crystal & space group & system & method & remark & result \\
\hline
anatase-phase TiO2 with 1 Ti replaced by Ga and 1 O replaced by Cl in a cell of 8 formula units & - & relaxed to zero stress, lowest-energy configuration sampled, SG P1, axes as in ideal anatase, a ≤ b & DFT-LDA & the same calculation in PBEsol on the r2SCAN+rVV10 structure missed its lab check & high-frequency dielectric constant along a 6.14; electronic dielectric constant ε∞ along b 5.45; ε∞ along c 5.70 \\
amorphous Si3N4 with 4.3 NH2 and 4.3 NH per nm² & - & MoO2Cl2 adsorbed on a full inhibitor layer of acetic acid (bound by AcOH + NH2* → C2H3O2* + NH3; 4.3 per nm²), 1.16 nm² cell, gas at 10 Pa & transition-state theory on r2SCAN+rVV10 & not checked against measurements; one patch of a glass that a learned potential made; the slab has a lower form; with estimated vibrations & log10 θeq of the intact molecule at 400 °C, neglecting reactions -5.5 \\
ZrF4 (β polymorph), (100) surface & - & reaction Zr* + 4 F* + 2 Zn(C2H5)2(g) → Zr vacancy + ZrF2(C2H5)2(g) + 2 ZnF(C2H5)(g) at a top Zr atom (originally bonded to 6 F), 1.54 nm² surface cell & rev-vdW-DF2//r2SCAN+rVV10 & r2SCAN+rVV10 missed its lab check on which materials etch & overall reaction energy per removed atom 4.93 eV \\
a-InGaZnO4 & - & O atom (bonded to 1 Ga and 3 Zn; 3.69 Å from the defect) at interstitial H (charge +1; as a hydroxyl; nearest metals Zn at 2.2 Å, Ga at 2.4 Å, In at 2.7 Å, Ga at 2.8 Å and In at 2.9 Å) & LAK on r2SCAN geometries & such values missed their lab check; a learned potential made the glass & C_Q(¹⁷O) -1.38 MHz \\
the reaction 12 Mo(s) + chd(g) → 6 Mo2C(s) + 4 H2(g) & - & chd: 1,3-cyclohexadiene & optB88-vdW//rev-vdW-DF2 & not checked against measurements & reaction energy from total electronic energies -3.42 eV; ΔG at 200 °C with each gas at 1 bar -5.94 eV; ΔG at 300 °C with each gas at 1 bar -6.26 eV; ΔG at 400 °C with each gas at 1 bar -6.61 eV \\
SiF2 on the (111) surface of iridium & - & - & detailed balance with unit sticking on optB88-vdW//rev-vdW-DF2 & the same calculation in rev-vdW-DF2 missed its lab check on binding energies & log10(k_des/s⁻¹) at 200 °C -15.2; log10(k_des/s⁻¹) at 300 °C -9.6; log10(k_des/s⁻¹) at 400 °C -5.8 \\
ZrRe2 & P6_3/mmc & r2SCAN-relaxed structure & r²SCAN & - & a-axis ρ₀λ figure of merit in the constant-mean-free-path approximation 12.2 ×10⁻¹⁶ Ω m²; ρλ along the c axis at constant λ 10.4 ×10⁻¹⁶ Ω m²; ratio λ/⟨σ⟩ of mean free path to direction-averaged conductivity (constant λ) 11.6 ×10⁻¹⁶ Ω m² \\
octafluorocyclobutane adsorbed on bare Si(100), with buckled dimers (p(2×2)) & - & undissociated, 0.85 molecules/nm² & HSE06-D3//r2SCAN+rVV10 & the same calculation in r2SCAN+rVV10 missed its lab check; at best metastable, as a reacted form is lower in r2SCAN+rVV10 & E_ads (negative for stable adsorption) -0.34 eV \\
monoclinic gallium oxide & - & N in an interstitial position (N_i), charge -1, on the O site with 3 Ga at 1.84 to 1.94 Å, atom: N with 1 O at 1.44 Å and 3 Ga at 1.91 to 1.99 Å, part of the defect & PBEsol ΔSCF on r2SCAN geometries & such values missed their lab check & ΔEB(N 1s) relative to N_O (q = -1) 2.34 eV \\
isolated neutral F–Mn atom pair & - & in the lowest electronic state located & scalar-relativistic r2SCAN & - & energy of the HOMO with the atoms 0.9 Å apart -4.07 eV; energy of the HOMO with the atoms 1 Å apart -3.82 eV; energy of the HOMO with the atoms 1.1 Å apart -3.34 eV; energy of the HOMO with the atoms 1.2 Å apart -4.22 eV; energy of the HOMO with the atoms 1.3 Å apart -4.30 eV; energy of the HOMO with the atoms 1.4 Å apart -4.38 eV \\
diamond-cubic germanium & - & vacancy–Al complex (V_Ge–Al_Ge), at the measured lattice, charge -3, atom: Ge with 3 Ge at 2.46 to 2.53 Å and 1 Al at 2.72 Å, 2.2 Å from the defect & HSE06 ΔSCF on r2SCAN geometries & such values missed their lab check; one k-point can split like atoms by about 0.3 eV & ΔBE(Ge 2p) vs. defect-free bulk -1.01 eV \\
aqueous species MnF4(H2O)2⁻ & - & spin quintet, in an octahedral ligand field & ωB97M-V/SMD//B3LYP-D4 with no outer waters & - & HOMO energy -10.267 eV; lowest virtual orbital energy εL (possibly a diffuse state) 0.084 eV; implicit-solvent free energy of solvation -340.7 kJ mol⁻¹; dipole moment (origin at the center of mass) 2.10 D \\
gaseous phosphorus trichloride (PCl3) & - & P atom (bonded to 3 Cl), free molecule & r2SCAN on r2SCAN+rVV10 geometries & - & ground-state q_Bader(P) 1.60 e; Bader charge of P with the core hole (hole charge included) 1.00 e \\
interstitial H at the (211) twin boundary in C11b MoSi2 & - & one solute atom per 0.85 nm² & RPBE & not checked against measurements & ΔE_seg for the preferred segregation site, vs an interstitial site in bulk MoSi2 (<0 = bound) -0.73 eV \\
gaseous HfCp2Br⁻ & - & singlet, anion of: bromobis(cyclopentadienyl)hafnium & ωB97X-D3(BJ) & - & shortest center-to-ligand Hf-C distance 2.356 Å; longest Hf–C distance from the central atom to a ligand 2.525 Å; interatomic distance d(Hf-Br) 2.651 Å; Br–Hf–Cp(centroid) angle 110 deg; angle subtended at Hf by the centres of the cyclopentadienyl rings 139 deg \\
gallium arsenide & F-43m & substitutional Al on the Ga site at the (111) extrinsic stacking fault, defect charge 0, its bulk site taken as zero & r2SCAN (VASP) & not checked against measurements & segregation energy E_seg (negative if favorable) in locally cubic stacking, 1.2 Å from the fault center on the anion-face side -0.011 eV; segregation energy in a hexagonally stacked layer 2.0 Å from the fault centre towards the cation face -0.002 eV; relative defect energy ΔE at a hexagonal (h) site 4.5 Å from the fault mid-plane towards the anion-polar face -0.003 eV; E_seg (cubic stacking, 5.3 Å from the fault midplane toward the cation face) -0.008 eV; E_seg (cubic stacking, 8.6 Å from the fault midplane toward the cation face) 0.000 eV \\
clean (0001) surface of cobalt & - & tetrakis(dimethylamido)hafnium adsorbed on a full inhibitor layer of butanethiol (bound by BuSH → C4H9S* + ½ H2; 6.1 per nm²), less one molecule per cell,, 1.47 nm² surface unit cell, gas-phase pressure of 10 Pa & transition-state theory on r2SCAN+rVV10 & not checked against measurements; with estimated vibrations & log10 θeq of the intact molecule at 250 °C, neglecting reactions -10.1 \\
gaseous TaO(OMe)3 & - & name: trimethoxooxotantalum & binary-encounter-Bethe (BEB) theory on Hartree-Fock orbitals with an ωB97M-V threshold & not checked against measurements; Hartree-Fock's electronic state may differ from DFT's & total electron ionization cross section at 12 eV 0.139 Å²; total electron ionization cross section at 15 eV 1.31 Å²; total electron ionization cross section at 20 eV 4.46 Å²; total electron ionization cross section at 30 eV 10.1 Å²; total electron ionization cross section at 50 eV 15.4 Å²; total electron ionization cross section at 70 eV 17.1 Å² \\
the reaction TiHNCl* → TiHCl* + N* on N/Ti-terminated TiN(100) & - & - & rev-vdW-DF2 & this method puts whole depositions too far uphill & reaction energy for separately adsorbed reactants and products 2.83 eV \\
strontium-doped tetragonal HfO2 (space group P42/nmc) with Sr on 6.25% of its cation sites and compensating vacancies on 3.12% of its O sites & - & σ = 0, single SQS configuration, Hf30Sr2O62 & HSE06 on r2SCAN+rVV10 geometries & not checked against measurements; the tetragonal cell is distorted, and is tetragonal only on average & highest occupied energy level vs. that of the polar Pca2_1 polymorph, aligned on the anions -0.05 eV; conduction band minimum relative to that of the polar Pca21 phase (aligned at the anions) 0.68 eV \\
amorphous In-Ga mixed oxide with a molar In-to-Ga ratio of 1:1 & - & Ga atom (neighbours O at 1.81, 1.82 and 1.83 Å; nearest metal Ga at 2.71 Å; 1.75 Å from the defect) at an O vacancy (charge +1; the missing O was bonded to 1 In and 2 Ga; nearest metals Ga at 1.7 Å, Ga at 1.7 Å, In at 2.6 Å, In at 3.6 Å and In at 3.9 Å) & HSE06 on r2SCAN geometries & a learned potential made the glass; this form is never the stable one in HSE06 & s-orbital spin population in the atom's PAW sphere 0.034 electrons; p contribution to the atom's net spin in its projector augmented-wave (PAW) sphere 0.075 electrons; net spin of d character in the atom's projector augmented-wave sphere 0.018 electrons \\
gaseous Rh(allyl)(CO)3 & - & name: (allyl)tricarbonylrhodium & ωB97X-D3(BJ) & - & ZPE 2.613 eV \\
silicon dangling bond with two Si neighbors and one O neighbor, near the interface between Si(001) and SiO2 & - & 1.2 Å into the Si from interface 1, total charge 0, reaction: Si• + NH3 → Si-NH2 + H & HISS & one path at one site in one model; the released atom ends up bonded, not free; an end point may not be fully relaxed; more than one step, with one saddle converged; the path dips below its end; not checked against measurements & backward barrier 0.58 eV \\
4H-carborundum & P6_3mc & carbon-site erbium, 4H polytype, quasi-cubic (k) C site, charge +2, 1 unpaired electron, Er relaxed off the site & r2SCAN + T-matrix & not checked against measurements; the defect's scattering is probably a little low; a weak resonance can come from the cell's size; leaves out scattering by the defect's spin or reorientation & resonant frequency of phonon–defect scattering 2.2 THz \\